First-principles data

We ran r²SCAN on Co solute at the Σ9(114)[1-10] STGB in bcc W (one solute per 0.85 nm² of GB, occupying the W site that is most compressed) (remark: this method missed its lab check) and found that its segregation energy from a substitutional site in bulk W (negative if bound) is -1.30 eV.